Computed values

According to DFT-PBEsol, Sr2Ge5N8 in Cc, monoclinic has a ρ of 5.03 g/cc.
At the DFT (r2SCAN) level, La3AsS3 in P2_13, cubic shows a ρ of 5.59 g/cc, a decomposition energy ΔEd (compound minus competing phases) of 1 meV/atom and a cohesive energy of 5.68 eV per atom.
According to r²SCAN+rVV10, NiAs-type PtBi in P63/mmc has a ρ of 14.79 g/cc, a cohesive energy of 4.60 eV per atom and a D(EF) of 0.438 per eV per atom.
According to DFT (r2SCAN), Sn10Ga3Zn3Ni8 in P2, monoclinic has a ρ of 8.20 g/cc, a decomposition energy ΔEd (compound minus competing phases) of 111 meV/atom, a cohesive energy of 3.55 eV per atom and a D(EF) of 0.35 per eV per atom.
According to r²SCAN+U, V2ZnTeO8 in P2_1/c, monoclinic has a ρ of 4.07 g/cc and a decomposition energy ΔEd (compound minus competing phases) of 72 meV/atom.
At the DFT (r2SCAN) level, MgSc4Al6O16 in C2 shows a ρ of 3.61 g/cc, a decomposition energy ΔEd (compound minus competing phases) of 122 meV/atom and a cohesive energy of 6.52 eV per atom.
According to DFT (r2SCAN), Be2YbN2 in I4/mcm, tetragonal has a ρ of 7.02 g/cc and a cohesive energy of 5.11 eV per atom.
According to DFT (r2SCAN), CaBaRbTeO5F in P4/nmm, tetragonal has a ρ of 5.34 g/cc, a decomposition energy ΔEd (compound minus competing phases) of 12 meV/atom and a cohesive energy of 4.70 eV per atom.
According to DFT (r2SCAN), L12 Rh3Ta has a ρ of 14.10 g/cc, a decomposition energy ΔEd (compound minus competing phases) of -104 meV/atom, a cohesive energy of 6.72 eV per atom and a D(EF) of 0.47 per eV per atom.
According to DFT (r2SCAN), Mo6Ti30Li2CsN39 in P-3, trigonal has a ρ of 5.65 g/cc, a decomposition energy ΔEd (compound minus competing phases) of 49 meV/atom, a cohesive energy of 6.29 eV per atom and a D(EF) of 0.33 per eV per atom.
At the DFT (r2SCAN) level, Mn2SiB2 in Cmmm, orthorhombic shows a ρ of 5.83 g/cc, a decomposition energy ΔEd (compound minus competing phases) of 77 meV/atom, a cohesive energy of 5.00 eV per atom and a D(EF) of 0.17 per eV per atom.
According to DFT (r2SCAN), ThCr2Si2-type Co2SrSi2 has a ρ of 5.26 g/cc, a decomposition energy ΔEd (compound minus competing phases) of -10 meV/atom, a cohesive energy of 4.57 eV per atom and a D(EF) of 0.32 per eV per atom.
At the r²SCAN+U level, Fe2O3 in C2/m, monoclinic shows a ρ of 4.85 g/cc and a decomposition energy ΔEd (compound minus competing phases) of 46 meV/atom. Measurements on Fe2O3 (α, R-3c) find a density of 5.24 g/cm³ (mineral).
At the DFT (r2SCAN) level, SrScGaSiO6 in P21/c shows a ρ of 4.33 g/cc, a decomposition energy ΔEd (compound minus competing phases) of -10 meV/atom and a cohesive energy of 6.17 eV per atom.
At the DFT (r2SCAN) level, Re2TaC2 in P6_3/mmc, hexagonal shows a ρ of 16.71 g/cc, a cohesive energy of 7.83 eV per atom and a D(EF) of 0.319 per eV per atom.
At the DFT (r2SCAN) level, AlGaNa2O4 in P2/m, monoclinic shows a ρ of 4.37 g/cc, a decomposition energy ΔEd (compound minus competing phases) of 31 meV/atom and a cohesive energy of 4.90 eV per atom.